Relaxed structures from a DFT study of interstitial Cu near the interface of amorphous HfO2 on amorphous InGaZn4O7

They can include metastable forms and reference structures, such as a clean host or a free molecule. Learned potentials proposed many of the starting structures, and made any amorphous part.

A periodic cell (CuGa11Hf40In11O157Zn44, net moment 1 μB), relaxed in r2SCAN:
264
Lattice="11 0 0 0 11 0 0 0 26.5684" pbc="T T T"
O 4.414 8.64 0.137
O 2.977 6.464 0.609
O 10.973 7.113 0.56
In 1.369 2.509 0.846
O 6.791 9.038 0.914
O 9.698 9.503 0.862
Zn 7.512 7.201 1.081
Zn 0.155 10.763 1.051
O 6.481 5.488 1.223
O 1.881 9.924 1.395
O 5.138 0.049 1.512
Zn 5.748 1.902 1.458
O 1.61 4.499 1.468
Zn 2.907 8.322 1.466
In 7.991 10.602 1.59
Zn 3.671 4.954 1.703
O 10.734 1.572 1.992
Zn 3.278 0.062 2.146
Cu 5.357 6.62 2.128
Zn 10.186 7.953 2.193
O 7.617 1.556 2.323
O 4.967 3.52 2.397
O 2.515 1.83 2.507
Zn 5.541 9.258 2.508
O 8.841 4.134 2.704
Zn 6.802 4.318 2.73
Ga 9.194 2.369 2.806
O 8.431 7.311 2.803
O 4.259 7.856 2.922
Zn 1.29 5.127 3.293
O 0.032 6.518 3.645
O 7.082 10.013 3.57
Zn 0.867 1.78 3.706
O 3.266 5.394 3.671
In 3.58 3.14 3.925
O 10.264 9.181 3.904
O 3.972 10.595 3.996
In 8.961 5.721 4.132
Zn 5.79 0.239 4.386
O 9.87 1.845 4.515
O 1.542 3.486 4.464
O 2.17 8.339 4.54
Zn 8.204 8.713 4.476
O 6.995 4.872 4.599
Ga 3.569 7.001 4.607
Ga 0.383 7.95 4.776
Zn 10.109 10.918 4.75
O 5.053 2.069 4.985
O 1.236 0.281 5.091
Ga 2.72 10.018 5.157
Zn 6.381 3.36 5.554
O 8.214 7.192 5.669
O 4.992 7.355 5.719
O 9.985 4.958 5.865
Zn 0.979 4.698 5.979
Zn 9.537 3.057 6.123
Zn 6.475 6.139 6.121
O 8.86 10.34 6.112
O 2.321 6.084 6.302
O 5.984 10.836 6.372
Ga 1.159 1.354 6.636
O 0.059 7.927 6.575
O 7.75 2.402 6.744
Zn 5.328 8.966 6.745
Zn 4.67 1.297 6.758
Ga 7.671 0.481 6.936
O 5.31 4.484 6.891
O 3.275 9.49 6.872
O 0.417 2.991 6.955
In 9.425 6.576 7.332
O 2.84 1.137 7.368
Zn 10.194 9.559 7.388
Zn 3.672 5.295 7.493
Zn 1.954 7.649 7.575
O 0.066 0.31 7.699
O 7.592 5.526 7.963
O 6.33 8.341 8.341
In 6.558 3.652 8.449
O 5.213 2.009 8.499
Ga 2.655 10.465 8.454
O 7.69 0.264 8.749
Zn 0.621 3.887 8.745
O 10.672 5.578 8.731
O 9.39 8.383 8.764
O 1.435 9.103 8.826
O 2.584 4.148 8.898
O 3.472 6.904 8.855
Zn 3.307 2.362 9.203
Ga 0.224 0.935 9.436
Zn 4.623 8.362 9.446
Zn 5.747 0.537 9.617
In 6.72 6.464 9.611
O 4.185 10.257 9.587
O 2.032 0.788 9.811
O 10.646 2.599 9.828
In 7.7 9.343 9.804
O 5.334 4.894 10.041
In 10.942 8.948 10.322
Zn 8.275 1.363 10.422
O 7.362 3.121 10.426
O 10.098 10.885 10.388
In 3.278 5.514 10.454
Ga 10.276 5.928 10.467
O 8.422 6.129 10.882
O 6.044 8.012 10.858
O 4.062 2.107 11.042
O 0.544 7.114 11.081
O 6.907 10.996 11.099
Zn 5.569 3.354 11.374
In 3.329 0.001 11.521
O 8.938 8.873 11.51
Zn 8.414 4.276 11.64
O 10.414 4.564 11.728
Zn 10.765 2.637 11.782
O 1.589 9.809 11.925
O 2.277 4.607 12.089
O 3.716 6.89 12.116
Zn 2.075 7.968 12.17
Zn 9.403 10.637 12.246
O 9.083 1.608 12.302
Zn 2.741 2.684 12.4
Zn 8.301 7.388 12.547
Ga 5.169 7.962 12.571
O 4.708 9.753 12.59
Zn 6.379 10.794 12.942
O 1.019 1.84 12.983
Zn 0.573 5.467 13.059
O 5.147 4.022 13.173
O 6.546 7.037 13.422
O 3.716 0.959 13.462
O 8.189 4.121 13.573
Zn 3.495 5.151 13.601
Zn 1.053 10.884 13.685
O 6.547 1.627 13.789
O 1.395 7.14 13.781
Ga 8.276 2.288 13.867
O 9.556 6.681 13.881
O 10.217 9.993 13.877
Zn 6.487 5.096 13.981
Zn 10.753 8.143 14.316
O 7.165 9.602 14.284
O 2.96 3.23 14.402
O 10.948 4.293 14.639
Zn 4.085 10.282 14.596
Hf 4.81 2.252 14.674
O 4.523 8.229 14.733
O 2.191 9.75 14.887
Hf 1.146 2.714 14.988
O 9.329 1.548 15.185
Hf 9.294 5.274 15.338
O 3.124 5.78 15.431
Hf 2.586 7.736 15.417
Hf 8.749 10.346 15.361
Hf 6.515 7.857 15.52
O 0.987 0.881 15.613
O 7.277 5.908 15.613
O 4.77 0.704 16.022
O 5.126 3.783 16.036
O 8.478 8.362 16.104
O 8.219 3.776 16.242
O 0.651 7.974 16.155
O 7.539 0.487 16.53
O 10.245 10.027 16.625
O 1.856 3.33 16.819
Hf 1.314 10.294 16.861
O 5.393 6.575 17.017
O 5.887 9.114 17.006
Hf 3.415 4.646 17.098
O 9.833 6.042 17.125
Hf 8.75 2.076 17.222
O 2.906 8.781 17.198
Hf 6.622 4.729 17.375
Hf 10.094 8.052 17.444
Hf 5.858 0.08 17.652
O 1.965 0.7 18.09
O 10.275 3.529 18.073
Hf 4.481 7.934 18.186
O 10.182 1.047 18.292
O 7.265 2.874 18.336
O 2.992 6.225 18.312
Hf 0.933 2.311 18.517
O 4.906 4.274 18.497
O 0.325 9.403 18.646
O 7.707 5.823 18.75
O 8.757 8.672 18.907
O 7.527 0.297 18.991
O 4.75 9.883 18.966
O 5.104 1.493 19.199
O 2.335 3.792 19.244
Hf 9.588 5.114 19.185
O 0.322 6.848 19.338
Hf 9.392 10.608 19.552
O 5.662 7.427 19.822
Hf 4.214 3.225 20.075
Hf 1.879 5.675 20.075
Hf 7.24 1.986 20.303
Hf 7.685 7.688 20.284
O 8.67 3.646 20.385
Hf 1.09 8.761 20.355
O 0.651 1.997 20.526
O 2.792 7.579 20.601
O 2.415 10.305 20.555
Hf 4.372 10.97 20.55
O 9.019 1.122 20.835
O 10.962 4.674 20.753
O 9.013 6.415 20.938
O 5.925 3.404 21.102
O 10.912 10.337 21.055
O 3.355 1.664 21.197
O 3.628 5.026 21.171
O 8.381 9.518 21.278
O 6.187 0.52 21.418
Hf 10.031 2.744 21.578
Hf 4.719 7.377 21.649
Hf 1.604 0.704 21.835
O 4.73 9.445 21.885
O 10.996 7.988 22.07
O 6.734 7.997 22.156
O 1.449 5.95 22.301
Hf 10.264 5.899 22.456
O 5.79 5.881 22.624
O 7.911 2.532 22.653
Hf 6.603 10.053 22.712
Hf 9.899 9.863 22.829
O 10.866 1.158 22.941
Hf 6.591 4.065 22.945
O 1.801 3.28 22.978
O 1.714 9.726 23.025
Hf 3.023 4.704 23.117
O 10.368 3.943 23.234
O 8.323 5.483 23.433
O 3.615 7.291 23.357
Hf 1.589 7.721 23.45
O 4.673 3.489 23.621
O 8.306 10.877 23.556
O 2.342 1.012 23.808
O 8.89 8.251 23.759
Hf 7.15 7.081 24.062
O 5.758 0.601 24.221
Hf 0.594 2.454 24.471
O 0.019 6.7 24.503
O 6.075 8.89 24.508
Hf 7.799 1.507 24.643
O 10.816 9.676 24.72
Hf 4.068 1.904 24.838
O 2.51 5.678 24.838
O 7.234 3.571 24.939
Zn 9.191 4.127 24.9
Hf 1.875 10.421 25.035
O 9.589 2.099 25.096
O 5.643 6.128 25.235
O 2.167 8.386 25.292
Hf 3.971 7.188 25.462
O 2.421 2.891 25.626
Hf 9.897 8.117 25.637
O 3.702 0.041 25.743
O 0.03 4.071 25.852
O 8.232 7.036 25.876
O 0.821 0.864 26.059
Hf 5.597 10.205 26.052
Zn 6.004 4.425 26.207
O 7.322 0.408 26.301
O 5.135 2.656 26.344
Hf 1.115 5.682 26.328

A periodic cell (CuGa11Hf40In11O157Zn44, net moment 1 μB), relaxed in r2SCAN:
264
Lattice="11 0 0 0 11 0 0 0 26.5684" pbc="T T T"
O 4.396 8.638 0.168
O 10.768 6.92 0.618
O 2.939 6.505 0.651
O 6.925 8.998 0.676
In 1.55 2.502 0.837
O 9.77 9.483 0.864
Cu 6.732 7.202 1.037
Zn 8.919 5.731 1.057
Zn 0.178 10.811 1.055
O 6.141 5.433 1.309
Zn 5.943 1.74 1.374
O 1.316 4.468 1.462
Zn 2.871 8.387 1.486
O 1.867 9.98 1.494
O 5.218 10.902 1.524
In 8.022 10.515 1.563
O 10.904 1.605 1.982
Zn 4.418 6.049 1.964
Zn 3.371 0.04 2.169
O 7.849 1.444 2.303
Zn 10.169 8.054 2.252
O 8.924 4.209 2.389
O 2.665 1.846 2.472
O 8.564 6.983 2.538
Zn 5.624 9.042 2.452
O 5.446 3.127 2.593
Ga 9.339 2.41 2.669
Zn 6.866 4.353 2.759
O 4.218 7.82 2.893
Zn 1.526 5.188 3.208
O 7.087 9.907 3.534
O 3.509 5.405 3.607
Zn 1.012 1.877 3.7
O 0.18 6.527 3.663
In 3.778 3.195 3.754
O 10.251 9.199 3.942
O 4.003 10.621 4.024
In 9.084 5.783 4.165
Zn 5.817 0.231 4.339
O 9.96 1.977 4.44
O 1.751 3.544 4.428
O 7.208 4.824 4.624
Ga 3.624 7.034 4.637
O 2.215 8.388 4.58
Zn 10.195 0.025 4.706
Ga 0.439 7.979 4.776
Zn 8.229 8.943 4.771
O 5.07 2.055 5.047
O 1.271 0.332 5.086
Ga 2.759 10.06 5.179
Zn 6.417 3.335 5.508
O 8.287 7.245 5.65
O 5.096 7.382 5.693
Zn 1.086 4.725 5.896
O 10.078 5.005 5.864
Zn 9.593 3.105 6.098
Zn 6.553 6.133 6.105
O 8.934 10.408 6.086
O 2.44 6.126 6.228
O 6.066 10.831 6.345
Ga 1.211 1.397 6.639
O 0.117 7.948 6.579
O 7.821 2.43 6.743
Zn 5.382 8.982 6.738
Zn 4.711 1.279 6.767
Ga 7.718 0.524 6.944
O 0.492 3.047 6.908
O 5.387 4.518 6.859
O 3.328 9.503 6.89
In 9.485 6.613 7.347
O 2.876 1.137 7.389
Zn 10.307 9.597 7.405
Zn 3.739 5.308 7.475
Zn 2.024 7.692 7.545
O 0.068 0.388 7.686
O 7.651 5.557 7.949
O 6.372 8.358 8.343
In 6.612 3.664 8.42
O 5.254 2.022 8.497
Ga 2.689 10.485 8.467
Zn 0.666 3.915 8.71
O 10.71 5.597 8.74
O 9.43 8.426 8.745
O 7.724 0.284 8.752
O 3.49 6.929 8.836
O 1.423 9.154 8.787
O 2.634 4.169 8.865
Zn 3.343 2.38 9.201
Ga 0.249 0.964 9.44
Zn 4.658 8.374 9.437
Zn 5.763 0.559 9.635
In 6.753 6.473 9.601
O 4.208 10.265 9.602
O 2.055 0.802 9.824
O 10.7 2.639 9.82
In 7.731 9.36 9.795
O 5.354 4.913 10.02
In 10.97 8.971 10.331
Zn 8.285 1.377 10.426
O 7.383 3.142 10.418
In 3.294 5.53 10.439
O 10.123 10.912 10.391
Ga 10.305 5.934 10.476
O 8.447 6.145 10.881
O 6.061 8.014 10.855
O 4.083 2.115 11.042
O 6.925 0 11.102
O 0.572 7.13 11.069
Zn 5.581 3.377 11.357
In 3.336 0.002 11.526
O 8.958 8.885 11.506
Zn 8.425 4.294 11.645
O 10.422 4.578 11.745
Zn 10.776 2.652 11.775
O 1.593 9.806 11.924
O 2.285 4.608 12.073
O 3.722 6.89 12.114
Zn 2.08 7.964 12.18
Zn 9.418 10.651 12.248
O 9.091 1.622 12.299
Zn 2.742 2.685 12.391
Zn 8.305 7.403 12.546
Ga 5.179 7.96 12.557
O 4.712 9.748 12.597
Zn 6.385 10.785 12.943
O 1.017 1.837 12.981
Zn 0.584 5.456 13.08
O 5.146 4.017 13.167
O 6.547 7.041 13.422
O 3.702 0.949 13.463
O 8.184 4.122 13.575
Zn 3.498 5.144 13.593
Zn 1.048 10.88 13.69
O 6.54 1.619 13.789
O 1.382 7.138 13.783
Ga 8.267 2.287 13.859
O 9.536 6.684 13.898
O 10.208 9.99 13.885
Zn 6.48 5.1 13.971
Zn 10.742 8.139 14.329
O 7.153 9.593 14.297
O 2.949 3.223 14.399
Zn 4.076 10.268 14.602
Hf 4.8 2.238 14.67
O 10.934 4.287 14.652
O 4.51 8.223 14.748
O 2.175 9.74 14.893
Hf 1.134 2.703 14.987
O 9.3 1.534 15.185
Hf 9.273 5.271 15.343
O 3.103 5.769 15.42
Hf 2.572 7.727 15.424
Hf 8.735 10.333 15.374
Hf 6.494 7.849 15.533
O 0.97 0.872 15.619
O 7.25 5.901 15.618
O 4.762 0.692 16.021
O 5.099 3.771 16.029
O 8.458 8.354 16.127
O 8.189 3.772 16.24
O 0.633 7.953 16.168
O 7.531 0.456 16.562
O 10.237 10.01 16.636
O 1.835 3.313 16.821
Hf 1.298 10.279 16.87
O 5.353 6.554 17.023
O 5.866 9.09 17.032
Hf 3.384 4.634 17.087
O 9.803 6.032 17.141
Hf 8.725 2.072 17.213
O 2.883 8.768 17.203
Hf 6.579 4.702 17.367
Hf 10.078 8.042 17.466
Hf 5.832 0.057 17.669
O 10.244 3.507 18.05
O 1.929 0.69 18.102
Hf 4.448 7.912 18.202
O 10.126 1.028 18.314
O 7.219 2.826 18.319
O 2.95 6.204 18.311
Hf 0.892 2.297 18.524
O 4.858 4.244 18.491
O 7.654 5.788 18.742
O 0.308 9.393 18.667
O 8.732 8.653 18.936
O 7.463 0.238 19.033
O 4.702 9.869 18.976
O 5.075 1.47 19.223
Hf 9.534 5.088 19.171
O 2.281 3.774 19.251
O 0.286 6.85 19.355
Hf 9.346 10.592 19.569
O 5.607 7.395 19.844
Hf 4.155 3.207 20.075
Hf 1.839 5.665 20.071
Hf 7.177 1.945 20.307
Hf 7.631 7.665 20.297
O 8.63 3.599 20.36
Hf 1.033 8.745 20.391
O 0.586 1.972 20.53
O 2.741 7.559 20.6
O 2.367 10.286 20.587
Hf 4.332 10.948 20.569
O 10.914 4.652 20.74
O 8.953 1.086 20.864
O 8.977 6.387 20.89
O 5.879 3.401 21.079
O 10.844 10.32 21.075
O 3.301 1.65 21.182
O 3.555 4.991 21.198
O 8.324 9.473 21.337
O 6.142 0.485 21.452
Hf 9.967 2.713 21.578
Hf 4.647 7.349 21.682
Hf 1.552 0.699 21.844
O 4.707 9.408 21.882
O 10.874 7.971 22.11
O 6.692 7.905 22.176
O 1.38 5.945 22.311
Hf 10.212 5.859 22.41
O 7.837 2.513 22.654
O 5.644 5.852 22.724
Hf 6.579 9.979 22.723
O 1.678 3.24 22.95
Hf 6.509 4.037 22.928
Hf 9.86 9.875 22.872
O 10.8 1.111 22.979
O 1.588 9.708 23.02
Hf 2.922 4.651 23.14
O 10.252 3.931 23.215
O 8.208 5.475 23.3
O 3.52 7.346 23.37
Hf 1.484 7.705 23.494
O 4.587 3.435 23.593
O 8.252 10.876 23.582
O 2.359 0.968 23.77
O 8.681 8.289 23.959
Hf 7.046 6.981 24.112
O 5.701 0.557 24.235
Hf 0.484 2.479 24.501
O 10.935 6.718 24.51
O 5.95 8.819 24.491
Hf 7.737 1.525 24.641
O 10.755 9.591 24.748
Hf 4.035 1.849 24.819
O 2.461 5.687 24.843
O 7.126 3.584 24.931
Zn 9.078 4.24 24.887
Hf 1.817 10.424 25.01
O 9.5 2.137 25.128
O 5.559 6.106 25.309
O 2.099 8.403 25.327
O 2.369 2.924 25.546
Hf 3.9 7.215 25.465
Hf 9.787 8.05 25.661
O 3.633 0.013 25.773
O 10.953 4.129 25.751
O 8.366 6.486 25.867
O 0.79 0.882 26.022
Hf 5.563 10.191 26.033
Zn 5.834 4.345 26.249
O 7.246 0.474 26.339
O 5.049 2.563 26.37
Hf 1.11 5.633 26.397

A periodic cell (CuGa11Hf40In11O157Zn44, charge +1), relaxed in r2SCAN:
264
Lattice="11 0 0 0 11 0 0 0 26.5684" pbc="T T T"
O 4.291 8.703 0.031
O 2.937 6.488 0.631
O 10.978 7.146 0.566
O 6.901 8.901 0.564
In 1.565 2.417 0.845
O 9.647 9.507 0.936
Zn 7.458 6.909 1.086
Zn 0.114 10.764 1.087
Zn 5.79 1.766 1.179
O 6.17 5.416 1.342
O 1.349 4.404 1.414
Zn 2.688 8.332 1.363
O 5.264 10.93 1.507
O 1.832 9.967 1.622
Cu 5.498 8.309 1.65
In 7.795 10.416 1.659
Zn 4.405 5.953 1.922
O 10.89 1.532 2.073
Zn 10.17 7.961 2.197
Zn 3.455 10.912 2.178
O 2.719 1.748 2.47
O 5.537 3.003 2.605
Zn 6.97 4.242 2.693
O 8.513 7.109 2.699
O 7.821 1.187 2.766
O 8.925 3.976 2.756
O 4.135 7.762 2.831
Ga 9.329 2.217 2.913
Zn 1.485 5.076 3.164
O 3.507 5.332 3.578
Zn 1.071 1.775 3.699
In 3.815 3.147 3.69
O 0.199 6.435 3.686
O 7.083 9.803 3.714
Zn 5.44 8.829 3.933
O 10.318 9.123 3.968
Zn 6.082 0.532 4.113
In 9.079 5.665 4.107
O 4.201 10.464 4.097
O 1.792 3.469 4.41
O 10.111 1.826 4.625
O 7.092 4.9 4.596
O 2.253 8.316 4.618
Ga 3.517 6.859 4.712
Ga 0.469 7.894 4.781
Zn 8.376 8.829 4.752
Zn 10.283 10.9 4.778
O 5.099 2.081 5.046
O 1.397 0.259 5.105
Ga 2.832 9.996 5.195
Zn 6.431 3.387 5.505
O 5.133 7.534 5.473
O 8.32 7.169 5.698
Zn 1.096 4.654 5.859
O 10.098 4.942 5.864
Zn 6.575 6.172 6.071
O 8.987 10.326 6.141
Zn 9.645 3.05 6.154
O 2.504 6.046 6.213
O 6.115 10.844 6.312
Ga 1.265 1.366 6.629
O 0.176 7.877 6.597
Zn 4.763 1.222 6.735
O 7.838 2.411 6.729
Zn 5.401 9.05 6.82
Ga 7.762 0.482 6.933
O 0.577 3.022 6.936
O 5.422 4.607 6.871
O 3.372 9.455 6.921
In 9.519 6.55 7.348
O 2.932 1.105 7.384
Zn 10.359 9.546 7.447
Zn 3.749 5.248 7.554
Zn 2.017 7.667 7.596
O 0.105 0.373 7.671
O 7.707 5.505 8.009
O 6.364 8.307 8.33
In 6.639 3.659 8.415
O 5.284 2.029 8.464
Ga 2.707 10.472 8.476
O 7.733 0.264 8.746
Zn 0.697 3.892 8.735
O 10.769 5.585 8.738
O 3.483 6.917 8.83
O 9.441 8.385 8.764
O 1.407 9.167 8.782
O 2.664 4.153 8.893
Zn 3.375 2.355 9.187
Ga 0.263 0.95 9.428
Zn 4.664 8.349 9.483
Zn 5.775 0.578 9.64
In 6.787 6.458 9.618
O 4.229 10.251 9.596
O 2.071 0.8 9.812
O 10.704 2.621 9.81
In 7.745 9.352 9.801
O 5.369 4.911 10.01
Zn 8.306 1.36 10.429
O 7.397 3.128 10.404
In 10.973 8.976 10.363
O 10.123 10.916 10.383
In 3.318 5.528 10.469
Ga 10.329 5.933 10.467
O 6.105 8.018 10.849
O 8.479 6.139 10.881
O 4.117 2.1 11.019
O 0.596 7.127 11.049
O 6.934 10.998 11.096
Zn 5.603 3.369 11.361
In 3.345 0 11.527
O 8.977 8.892 11.508
Zn 8.452 4.28 11.63
O 10.451 4.565 11.72
Zn 10.786 2.638 11.773
O 1.592 9.809 11.897
O 3.739 6.951 12.033
O 2.317 4.603 12.079
Zn 2.089 7.975 12.176
O 9.097 1.621 12.303
Zn 9.423 10.655 12.267
Zn 2.766 2.669 12.389
Zn 8.325 7.407 12.546
Ga 5.191 7.977 12.581
O 4.736 9.766 12.572
O 1.036 1.82 12.957
Zn 6.4 10.803 12.951
Zn 0.568 5.46 13.086
O 5.143 4.026 13.153
O 3.719 0.958 13.443
O 6.572 7.047 13.403
O 8.176 4.117 13.543
Zn 3.479 5.094 13.64
Zn 1.046 10.876 13.69
O 6.543 1.634 13.786
O 1.4 7.128 13.762
Ga 8.274 2.288 13.875
O 9.569 6.667 13.864
O 10.215 9.98 13.893
Zn 6.479 5.11 13.951
Zn 10.75 8.128 14.344
O 7.177 9.607 14.291
O 2.945 3.206 14.393
O 10.922 4.263 14.62
Zn 4.079 10.275 14.591
Hf 4.805 2.248 14.682
O 4.53 8.217 14.69
O 2.185 9.729 14.853
Hf 1.125 2.687 14.979
O 9.318 1.535 15.192
Hf 9.26 5.254 15.311
O 3.094 5.764 15.429
Hf 2.586 7.726 15.402
Hf 8.758 10.32 15.405
Hf 6.517 7.862 15.531
O 0.98 0.853 15.601
O 7.244 5.905 15.593
O 4.754 0.695 16.01
O 5.077 3.782 16.033
O 8.471 8.346 16.122
O 8.158 3.758 16.199
O 0.652 7.929 16.151
O 7.534 0.458 16.565
O 10.264 9.983 16.664
O 1.81 3.312 16.802
Hf 1.317 10.269 16.87
O 5.358 6.588 17.001
O 5.87 9.113 17.024
Hf 3.349 4.649 17.121
O 9.774 6.012 17.083
Hf 8.711 2.087 17.218
O 2.915 8.796 17.152
Hf 6.571 4.731 17.351
Hf 10.129 7.997 17.495
Hf 5.822 0.079 17.669
O 10.214 3.511 18.049
O 1.913 0.695 18.102
Hf 4.453 7.941 18.18
O 10.113 1.026 18.308
O 7.215 2.878 18.318
O 2.931 6.254 18.311
Hf 0.87 2.305 18.509
O 4.854 4.296 18.486
O 7.652 5.852 18.719
O 0.42 9.311 18.655
O 8.761 8.677 18.928
O 7.432 0.289 19.037
O 4.686 9.904 18.977
O 5.063 1.518 19.213
O 2.266 3.826 19.199
Hf 9.54 5.123 19.154
O 0.158 6.725 19.214
Hf 9.293 10.628 19.586
O 5.569 7.401 19.831
Hf 4.138 3.264 20.073
Hf 1.772 5.697 20.053
Hf 7.613 7.665 20.244
Hf 7.152 2.015 20.309
O 8.595 3.651 20.379
Hf 1.061 8.868 20.448
O 0.559 2.027 20.51
Hf 4.33 0.012 20.569
O 2.67 7.576 20.631
O 2.366 10.373 20.641
O 10.882 4.672 20.753
O 8.916 1.146 20.864
O 8.925 6.399 20.909
O 5.853 3.465 21.088
O 10.809 10.394 21.055
O 3.291 1.723 21.164
O 3.483 4.988 21.206
O 8.297 9.532 21.301
O 6.118 0.554 21.466
Hf 9.945 2.771 21.57
Hf 4.636 7.389 21.68
Hf 1.53 0.814 21.863
O 4.711 9.444 21.855
O 6.691 7.934 22.122
O 10.865 7.98 22.054
O 1.326 5.933 22.319
Hf 10.141 5.901 22.444
Hf 6.627 9.992 22.64
O 7.79 2.564 22.689
O 5.625 5.915 22.732
O 1.601 3.151 22.899
Hf 9.88 9.907 22.896
O 10.772 1.146 23.003
Hf 6.457 4.095 22.951
O 1.434 9.729 23.001
Hf 2.803 4.61 23.113
O 10.204 3.958 23.228
O 8.181 5.513 23.377
O 3.485 7.395 23.357
Hf 1.441 7.704 23.47
O 4.522 3.493 23.584
O 8.231 10.911 23.59
O 2.43 0.913 23.733
O 8.745 8.327 23.855
Hf 7.056 7.095 24.113
O 5.658 0.685 24.316
O 6.008 8.946 24.428
Hf 0.36 2.535 24.534
O 10.882 6.751 24.484
Hf 7.697 1.559 24.633
Hf 3.973 1.904 24.807
O 2.386 5.703 24.815
O 10.7 9.7 24.81
Zn 8.999 4.295 24.938
O 7.068 3.613 24.962
Hf 1.774 10.452 24.988
O 9.444 2.152 25.186
O 5.56 6.206 25.328
O 2.055 8.443 25.291
Hf 3.84 7.19 25.415
O 2.236 2.956 25.496
O 10.831 4.204 25.736
Hf 9.779 8.105 25.69
O 3.582 0.096 25.834
O 8.242 6.774 25.869
Hf 5.519 10.265 25.988
O 0.761 0.884 26.064
Zn 5.809 4.437 26.237
O 7.175 0.605 26.442
O 4.839 2.76 26.386
Hf 1.044 5.628 26.39
